RbLaTl2I6 (R3), Pb substituting for Tl (site 1 of 2), 1 in 6; SevenNet-0 (machine-learned potential) (remark: doubtful: it relaxed to a cell whose proportions differ from the given one's by over 8%); energy of substitution 0.55 eV
Mg3CdTe4 (P-4m2), Sb_Te (next to 2 Cd and 2 Mg), 1/16 substitution; DFT-PBEsol (remark: doubtful); energy of substitution 1.93 eV